First-principles data

C adatom on fcc Ir(110), one per surface cell, 125 Å² surface cell by r²SCAN → mean Ir-C bond length between added atoms and substrate 2.02 Å